At the r²SCAN level, Ca2Pb3Bi2O2 [P-4m2] (remark: doubtful) shows a frequency of the lowest Γ-point optical mode (negative values denote imaginary frequencies) of 27.02 1/cm.
According to GGA-PBEsol, rock-salt ZnO [Fm-3m] (-1% uniaxial strain along [111]) has a frequency of the lowest Γ-point optical mode (negative values denote imaginary frequencies) of 237.6 1/cm, a mean high-frequency relative permittivity of 5.404, a zero-frequency electronic refractive index (directional average) of 2.325 and a ne − no of -0.007. As measured, unstrained ZnO (wurtzite, P63mc) has an electronic permittivity of 3.73 (300 K, square of refractive index). As measured, unstrained ZnO (zincite, P63mc) has a refractive index of 2.013 (at 589 nm) and a size of the birefringence of 0.016 (at 589 nm, uniaxial positive).
According to SOGGA, Y₃Rh₂Ag [P4/mmm] (+1.5% biaxial strain parallel to (001)) has a frequency of the lowest Γ-point optical mode (negative values denote imaginary frequencies) of 58.66 1/cm.
At the optB88-vdW level, Ga2TeSe [R3m] shows a frequency of the lowest Γ-point optical mode (negative values denote imaginary frequencies) of 56.19 1/cm.
According to BLYP, Ca₂Rh₂Zn [Immm] has a frequency of the lowest Γ-point optical mode (negative values denote imaginary frequencies) of 96.07 1/cm.
At the HSE level, Mg2Rh3In [Cmmm] (-2.25% uniaxial strain along [100]) shows a frequency of the lowest Γ-point optical mode (negative values denote imaginary frequencies) of 95.84 1/cm.
At the GGA-PBEsol level, Y₂HfC₃ [I4/mmm] shows a frequency of the lowest Γ-point optical mode (negative values denote imaginary frequencies) of 127.3 1/cm, a 300 K lattice-scattering resistivity in the basal plane of 14.82 μΩ·cm, a phonon contribution to the c-axis resistivity at room temperature of 20.58 μΩ·cm, a λ of 0.576 and an electron mean free path at room temperature of 5.696 nm.
According to HISS, tetragonal Ag₂CdI₄ [I-42m] (-1.2% biaxial strain parallel to (100)) has a frequency of the lowest Γ-point optical mode (negative values denote imaginary frequencies) of 29.66 1/cm.
According to MACE-MPA-0+D3(BJ) (machine-learned potential), PbCl₄ [C2/c] has a frequency of the lowest Γ-point optical mode (negative values denote imaginary frequencies) of 27.57 1/cm.
According to GGA-PBEsol, CsCdTlCl₆ [P312] (+0.75% biaxial strain parallel to (0001)) has a frequency of the lowest Γ-point optical mode (negative values denote imaginary frequencies) of 40.33 1/cm, a mean high-frequency relative permittivity of 2.988 and a zero-frequency electronic refractive index (directional average) of 1.728.
According to GGA-PBEsol, Fe₇Co [R-3m] has a frequency of the lowest Γ-point optical mode (negative values denote imaginary frequencies) of 171.2 1/cm.
At the GGA-PBEsol level, 4H-SiC [P6₃mc] (-0.5% biaxial strain parallel to (11-20)) shows a frequency of the lowest Γ-point optical mode (negative values denote imaginary frequencies) of 187.4 1/cm, a κl,avg (300 K) of 439.5 W/m-K, a lattice thermal conductivity perpendicular to the c axis at room temperature of 470.5 W/m-K, a lattice thermal conductivity parallel to c (300 K) of 377.5 W/m-K and a κl,avg (300 K, no isotope scattering) of 496.3 W/m-K. In experiments on unstrained SiC (4H, P63mc), the thermal conductivity is 4.9 W/(cm K), or 490 W/(m K) (298 K, high purity), the thermal conductivity is 471 W/(m K) (single crystal, in the basal plane, 300 K, semi-insulating) and the thermal conductivity is 324 W/(m K) (single crystal, along c, 300 K, semi-insulating).